(-111) face of monoclinic-phase HfO$_2$ hydroxylated to 2.3 terminal and 2.3 bridging OH nm⁻² with 2.3 coadsorbed H$_2$O nm⁻², C atom (bonded to 3 F and C; one of 2 alike) of intact adsorbed hexafluoroacetylacetone (enol), θ = 0.76 nm⁻² | r2SCAN ΔSCF on r2SCAN+rVV10 geometries (remark: not checked against measurements; at best metastable, as a reacted form is lower; a bond of the surface opens) | core-level C 1s binding-energy shift (relative to C bonded to 3 F and C in gaseous Hhfac, a mean over 2 such atoms): -2.14 eV | initial-state part of the C 1s shift (relative to C bonded to 3 F and C in gaseous Hhfac, a mean over 2 such atoms): -0.87 eV | final-state (screening) part of the C 1s shift (relative to C bonded to 3 F and C in gaseous Hhfac, a mean over 2 such atoms): -1.27 eV
Ir(111) surface step CH$_3$CH$_2$I(a) → CH$_2$CH$_2$I(a) + H(a) (1.9 MeCp/nm² preadsorbed), in-plane cell area 1.61 nm² | optB88-vdW//rev-vdW-DF2 (remark: the same calculation in rev-vdW-DF2 missed its lab check on clean surfaces' barriers; any barrier to entering the layer is left out; further bonds break past the saddle) | energy of the transition state relative to the gas-phase reactant: -0.57 eV
α-SiO$_2$(0001) (quartz) bearing 9.7 geminal Si-OH groups per nm², ordered monolayer of the silanetriol C11H27NO3Si (O-H* + R-Si(OH)3 → O-Si(OH)2R* + H2O, R = 11-aminoundecyl), grafting density 3.25 molecules/nm², 2 per simulation cell | r2SCAN+rVV10 on rev-vdW-DF2 geometries (remark: this kind of calculation missed its lab check; such changes were mostly too negative; the silanes aren't cross-linked) | change in work function on coating (the step in the vacuum level, with no band bending): 0.37 eV
SiHF$_3$ adsorbed on Si-terminated ZrSi$_2$(021) (axes c < a < b) | detailed balance with unit sticking on optB88-vdW//rev-vdW-DF2 (remark: the same calculation in rev-vdW-DF2 missed its lab check on binding energies) | log10 of the desorption rate constant in s⁻¹ (200 °C): 12.6 | log10 of the desorption rate constant in s⁻¹ (300 °C): 13.0 | log10 of the desorption rate constant in s⁻¹ (400 °C): 13.1
hexagonal Laves phase YOs$_2$ | r2SCAN + spin-orbit coupling (remark: not checked against measurements; the lattice has imaginary phonons at 295 K in one or more functionals) | ballistic conductance per area (across the (0001) plane): 0.680 ×10¹⁵ S/m² | ballistic conductance per area (across the (10-10) plane): 0.465 ×10¹⁵ S/m² | ballistic conductance per area (across the (11-20) plane): 0.470 ×10¹⁵ S/m² | ballistic conductance per area (across the (10-11) plane): 0.563 ×10¹⁵ S/m² | ballistic conductance per area (mean over all planes): 0.578 ×10¹⁵ S/m²
amorphous In-Zn mixed oxide with a molar In-to-Zn ratio of 1:3, O atom (bonded to 1 In and 3 Zn; 2.94 Å from the defect) at an O vacancy (charge +2; the missing O was bonded to 1 In and 2 Zn; nearest metals Zn at 2.2 Å, In at 2.2 Å, Zn at 2.2 Å, Zn at 2.5 Å and Zn at 2.8 Å) | LAK on r2SCAN geometries (remark: such values missed their lab check; a learned potential made the glass) | quadrupole coupling C_Q of ¹⁷O: -2.96 MHz
vacant O site near the boundary between non-crystalline ZrO$_2$ and non-crystalline Al$_2$O$_3$, distance to interface 1 = 4.1 Å, in a-Al$_2$O$_3$, Al coordination number 3 | HISS (remark: one site in one model; shallow levels aren't counted; a nearby site is lower; a lower state of another sort isn't counted; includes a wider rearrangement of the stack; a lower structure may be missing) | stable charge with the Fermi level at the VBM of amorphous ZrO2: 2 e | stable charge with the Fermi level at the CBM of amorphous ZrO2: 0.00 e
gaseous TiCl3(acac), name: (acetylacetonato)trichlorotitanium | G0W0@ωB97X-D3(BJ)//ωB97X-D3(BJ) (remark: not checked against measurements) | binding energy of occupied level 1 (counted from the highest, with levels of like energy grouped): 9.9 eV | binding energy of occupied level 2 (counted from the highest, with levels of like energy grouped): 10.6 eV | binding energy of occupied level 3 (counted from the highest, with levels of like energy grouped): 10.8 eV | binding energy of occupied level 4 (counted from the highest, with levels of like energy grouped): 11.3 eV | binding energy of occupied level 5 (counted from the highest, with levels of like energy grouped): 11.4 eV | binding energy of occupied level 6 (counted from the highest, with levels of like energy grouped): 11.9 eV
Mo2C [Pbcn], O trapped at a vacancy of Mo, O next to 5 Mo and 2 C | PBEsol on rescaled r2SCAN geometries (remark: not checked against measurements; the lowest interstitial has a host atom off its site, which may take a high barrier to reach; in the undisturbed crystal it would dissolve less, bind to vacancies more strongly and perhaps move faster; a lower form may have been missed) | binding energy of interstitial O to the vacancy (positive if they attract, without zero-point energy): 1.24 eV | binding energy of interstitial O to the vacancy (positive if they attract, with zero-point energy from r2SCAN): 1.27 eV
clean (111) surface of palladium, O atom (bonded to C, and to Pd of the surface; accepting an H bond from O) of intact adsorbed acetylacetone (enol), θ = 0.95 nm⁻² | r2SCAN+rVV10 | bond length O-C: 1.32 Å | bond length O-Pd (to the surface): 2.16 Å | hydrogen-bond length from H to its acceptor (accepted from O): 1.66 Å | height above the adsorbate-free surface's top heavy atom: 2.1 Å
the reaction CH3CH2I* → C2H5* + I* on Mo(110) precovered with 10.7 CO per nm², 1.12 nm² cell | harmonic transition-state theory on RPBE//rev-vdW-DF2 (remark: the reactant is unbound in this method, so this means little) | log10 of the forward rate constant in s⁻¹ (200 °C): -1.9 | log10 of the forward rate constant in s⁻¹ (300 °C): 0.8 | log10 of the forward rate constant in s⁻¹ (400 °C): 2.6
gaseous MgC13H30N4Si2, the monomer of Mg2(hmds)2(C7H12N3)2 (C7H12N3 has SMILES C1CN=C2[N-]CCCN2C1), from the crystal with space group Pbca, 4 formula units per primitive cell, an ordered model of a disordered crystal | rev-vdW-DF2 | dipole moment: 5.56 D
added Mg atom in a-W$_{39}$Si$_{23}$N$_{38}$, initial guess: largest voids, structure relaxed, mean across sites | PBEsol on r2SCAN geometries (remark: not checked against measurements; a learned potential made the glass; the glass settled further at some sites) | solution energy (against bulk Mg): -1.22 eV
non-crystalline InGaZnO$_4$, O atom (bonded to 3 In and 1 Zn; 2.70 Å from the defect) at an O vacancy with one H 2.7 Å away (charge -1; as H on metal; the missing O was bonded to 1 In and 3 Zn; the metals nearest to the vacant site are In at 1.4 Å, Zn at 2.2 Å, Zn at 2.4 Å, Zn at 3.0 Å and In at 3.2 Å) | LAK on r2SCAN geometries (remark: such values missed their lab check; a learned potential made the glass; metals trap two of the electrons, and in HSE06 such forms are almost never as stable as charge +1; includes a lasting rearrangement of the glass) | quadrupole coupling C_Q of ¹⁷O: 2.48 MHz
α-Ga2O3 (R-3c) with Zr on 3.12% of the Ga sites (1.3×10²¹ cm⁻³), periodic array of neutral dopants, at the undoped r2SCAN lattice, no spin-orbit coupling | TASK on r2SCAN geometries (remark: not checked against measurements) | Fermi level above the conduction band edge (undoped host with as many electrons in jellium): 1.214 eV
bare Si$_{0.5}$Ge$_{0.5}$(100) slab with surface dimers buckled in a p(2 × 2) pattern, N atom (bonded to 3 Si, and to Si of the surface) of intact adsorbed trisilylamine, θ = 0.82 nm⁻² | HSE06 ΔSCF on r2SCAN+rVV10 geometries (remark: its lab check passed, but had no case like this; one random arrangement of the alloy; at best metastable, as a reacted form is lower) | core-level N 1s binding energy (from the vacuum level of the adsorbate-free surface, calibrated to one measured line): 404.14 eV